Simulation summary

With r2SCAN+rVV10, we obtain for LuMg (110) [Pm-3m] deposited on Ca3SiO (001) [Pnma] a shortest distance across of 2.97 Å and an interface dipole of 1.62 eV.
Calculations on Na2PtO2 (001) [Immm] deposited on IrSb3 (110) [Im-3] with r2SCAN+rVV10 yield a shortest distance across of 1.99 Å.
Calculations on I4/mmm In(101) on P63/mmc TlInS2(0001) with r2SCAN+rVV10 yield a shortest distance across of 3.18 Å and an interface dipole of 0.26 eV.
Calculations on LiZn (111) [Fd-3m] deposited on PbTiO3 (100) [P4mm] with r2SCAN+rVV10 yield a shortest distance across of 1.99 Å and an interface dipole of -0.60 eV.
Calculations on Hf (10-10) [P63/mmc] deposited on As2Te3 (100) [C2/m] with r2SCAN+rVV10 yield a shortest distance across of 2.61 Å and an interface dipole of -0.22 eV.
With r2SCAN+rVV10, we obtain for PtSi (101) [Pnma] deposited on BP (110) [F-43m] a shortest distance across of 2.04 Å and an interface dipole of -0.15 eV.
Calculations on Pd (110) [Fm-3m] deposited on Ga2AsP (100) [P-4m2] [zincblende (110)] with r2SCAN+rVV10 yield a shortest distance across of 2.45 Å and an interface dipole of 0.08 eV.
With r2SCAN+rVV10, we obtain for Fe3C (110) [Pnma] deposited on SiC2N4 (111) [Pn-3m] a shortest distance across of 1.92 Å.
Calculations on Fd-3m SrPd2(111) on R-3 ZnGeO3(0001) with r2SCAN+rVV10 yield a shortest distance across of 2.47 Å and an interface dipole of -1.41 eV.
Calculations on PdSe2 (001) [Pbca] deposited on CoCr2O4 (100) [Fd-3m] with r2SCAN+rVV10 yield a shortest distance across of 2.64 Å and an interface dipole of -0.50 eV.
With r2SCAN+rVV10, we obtain for Pnnm Ti2Se(100) on P42/mnm MnF2(100) a shortest distance across of 2.10 Å and an interface dipole of -0.29 eV.
With r2SCAN+rVV10, we obtain for PrPt2 (110) [Fd-3m] deposited on ScPdSb (110) [F-43m] a shortest distance across of 2.52 Å and an interface dipole of -0.56 eV.
Calculations on W2C (010) [Pbcn] deposited on SrN2O6 (111) [Pa-3] with r2SCAN+rVV10 yield a shortest distance across of 1.75 Å and an interface dipole of -1.14 eV.
With r2SCAN+rVV10, we obtain for Mo (100) [Im-3m] deposited on Zr3GeO8 (001) [I-42m] a shortest distance across of 2.04 Å and an interface dipole of -0.61 eV.
With r2SCAN+rVV10, we obtain for P21/m HfTe3(001) on R-3c AlF3(11-20) a shortest distance across of 3.42 Å and an interface dipole of -0.28 eV.
Calculations on SrHg (100) [Pm-3m] deposited on CuAlTe2 (001) [I-42d] with r2SCAN+rVV10 yield a shortest distance across of 3.06 Å.
With r2SCAN+rVV10, we obtain for Pd5B2 (201) [C2/c] deposited on TeO3 (10-11) [R-3c] a shortest distance across of 1.27 Å and an interface dipole of -0.66 eV.
Calculations on TiAl3 (112) [I4/mmm] deposited on LiTaO3 (11-20) [R3c] with r2SCAN+rVV10 yield a shortest distance across of 1.81 Å and an interface dipole of 0.33 eV.
Calculations on ErMg (110) [Pm-3m] deposited on SrCaGe (001) [Pnma] with r2SCAN+rVV10 yield a shortest distance across of 2.88 Å and an interface dipole of 1.75 eV.
With r2SCAN+rVV10, we obtain for Cr2AlC (0001) [P63/mmc] deposited on La2O3 (0001) [P-3m1] a shortest distance across of 2.03 Å and an interface dipole of 2.26 eV.
With r2SCAN+rVV10, we obtain for TaSb2 (10-1) [C2/m] deposited on MoS2 (0001) [P63/mmc] a shortest distance across of 3.19 Å and an interface dipole of -0.19 eV.
With r2SCAN+rVV10, we obtain for Fm-3m Cu(100) on Cmcm Sr3Sn2O7(100) a shortest distance across of 2.09 Å and an interface dipole of 2.79 eV.
Calculations on NiAs (10-10) [P63/mmc] deposited on HfO2 (110) [Pca21] with r2SCAN+rVV10 yield a shortest distance across of 1.91 Å and an interface dipole of 1.94 eV.
With r2SCAN+rVV10, we obtain for Y2C3 (100) [I-43d] deposited on Cu2ZnGeTe4 (001) [I-4] a shortest distance across of 2.05 Å and an interface dipole of -2.27 eV.
With r2SCAN+rVV10, we obtain for TiRe (110) [Pm-3m] deposited on SrBiO3 (10-1) [P21/c] a shortest distance across of 1.98 Å and an interface dipole of 1.32 eV.
With r2SCAN+rVV10, we obtain for NbN (100) [Fm-3m] deposited on As2Te3 (001) [C2/m] a shortest distance across of 2.72 Å and an interface dipole of -1.41 eV.
Calculations on V2AlC (0001) [P63/mmc] deposited on HfO2 (011) [Pbca] with r2SCAN+rVV10 yield a shortest distance across of 1.96 Å and an interface dipole of 1.83 eV.
Calculations on FePt (001) [P4/mmm] deposited on CrN (100) [Fm-3m] with r2SCAN+rVV10 yield a shortest distance across of 1.98 Å and an interface dipole of 0.85 eV.
With r2SCAN+rVV10, we obtain for Fm-3m DyH2(110) on Ia-3 Gd2O3(110) a shortest distance across of 2.17 Å and an interface dipole of 0.66 eV.
With r2SCAN+rVV10, we obtain for TiGe2 (111) [Fddd] deposited on AlN (10-10) [P63mc] a shortest distance across of 1.96 Å and an interface dipole of 0.92 eV.
Calculations on MoO2 (101) [P42/mnm] deposited on AlGaN2 (100) [Pmc21] [wurtzite (11-20)] with r2SCAN+rVV10 yield a shortest distance across of 1.77 Å and an interface dipole of -0.44 eV.
With r2SCAN+rVV10, we obtain for Zr3AlN (021) [Cmcm] deposited on HfS3 (001) [P21/m] a shortest distance across of 2.26 Å and an interface dipole of -0.53 eV.